{"formula": "CdI2-type MgI2", "sg": "P-3m1", "case": "+0.8% biaxial strain in the (0001) plane", "xc": "optB88-vdW", "energy relative to the unstrained cell [meV/atom]": 0.830, "mean in-plane stress, positive in tension [GPa]": 0.463}
{"formula": "trigonal Co2 Cu1", "sg": "P-3m1", "case": "biaxially strained by +3% in the (0001) plane", "xc": "PBE", "density of states within about 0.2 eV of the Fermi level [states/eV per atom]": 0.713, "mean Fermi velocity [10⁵ m/s]": 3.806, "spin polarisation near the Fermi level [%]": -54.05, "largest spin moment on one atom [μB]": 1.654}
{"formula": "tetragonal Ba1 O6 Sr1 Ti2", "sg": "P4/mmm", "case": "P4/mmm-ordered, unlike-pair fraction 67%", "xc": "PBE", "remark": "doubtful: the cells may differ in a second way, such as a distortion that only some of them made, so their differences needn't come from the stated change", "volume [Å³ per atom]": 12.7}
{"formula": "Cu2O", "sg": "Pn-3m", "case": "+2.4% biaxial strain in the (110) plane", "experimental value": "unstrained Cu2O (cubic, Pn-3m): density = 6 g/cm³ (298 K)", "xc": "PBE", "density [g/cm³]": 5.912, "mean distance to the nearest neighbour [Å]": 1.870, "shortest distance from Cu to its first shell of neighbours [Å]": 1.868, "longest distance from Cu to its first shell of neighbours [Å]": 1.875, "strain normal to the (110) plane [%]": -4.165}
{"formula": "Ga2AlAs3", "sg": "Imm2", "xc": "revPBE", "volume [Å³ per atom]": 24.7}
{"formula": "orthorhombic Mg1 O2 Sn1", "sg": "Imma", "xc": "rev-vdW-DF2", "computed smallest direct gap [eV]": 1.945}
{"formula": "cubic Pt1 Si1 Ti1", "sg": "F-43m", "xc": "PBEsol", "bulk modulus [GPa]": 180}
{"formula": "L12 MnZn3", "case": "in the TiZn3 lattice", "xc": "SevenNet-l3i5 (machine-learned potential)", "longitudinal speed of sound in a polycrystal [km/s]": 3.373, "transverse speed of sound in a polycrystal [km/s]": 1.551, "elastic Debye temperature [K]": 210.4}
{"formula": "Hf2WMo3N6", "sg": "P3m1", "case": "at 6 GPa", "xc": "WC", "computed band gap [eV]": 0.00}
{"formula": "rhombohedral Te3 Zr2", "sg": "R-3", "case": "uniaxial strain ε = +1.5% along [0001]", "xc": "PBEsol", "lattice constant a [Å]": 6.791, "lattice constant c [Å]": 20.43, "density [g/cm³]": 6.902, "mean distance to the nearest neighbour [Å]": 2.871, "shortest distance from Te to its first shell of neighbours [Å]": 2.857, "longest distance from Te to its first shell of neighbours [Å]": 2.922}
{"formula": "orthorhombic Ca1 Hf2 O6 Pb1", "sg": "Amm2", "xc": "PBEsol", "mean electron effective mass [electron masses]": 0.75}
{"formula": "monoclinic Li2 Pd7 Pt7", "sg": "Cm", "case": "(010)-plane biaxial strain: +1.6%, cell clamped out of plane", "xc": "PBE", "mean distance to the nearest neighbour [Å]": 2.758, "shortest distance from Li to its first shell of neighbours [Å]": 2.761, "longest distance from Li to its first shell of neighbours [Å]": 2.855}
{"formula": "tetragonal Ge5 Pb4 Sn1", "sg": "I-4", "xc": "PET-OMAD-S (machine-learned potential)", "elastic constant C44 [GPa]": 20.64, "Poisson's ratio (Hill average)": 0.347, "longitudinal speed of sound in a polycrystal [km/s]": 2.981, "transverse speed of sound in a polycrystal [km/s]": 1.443, "elastic Debye temperature [K]": 153.6}
{"formula": "SiGe", "sg": "P63/mmc", "xc": "GFN1-xTB (tight binding)", "density of states within about 0.2 eV of the Fermi level [states/eV per atom]": 0.496, "mean Fermi velocity [10⁵ m/s]": 6.301, "energy relative to the Cm structure [meV/atom]": 378.7}
{"formula": "tetragonal Al5 As2 Sb3", "sg": "I-4m2", "xc": "mBJ", "computed band gap [eV]": 1.45}
{"formula": "Cu2NiO3", "sg": "P42/mmc", "case": "+1.2% uniaxial strain along [110]", "xc": "PET-MAD-S 1.6 (machine-learned potential)", "volume [Å³ per atom]": 10.3}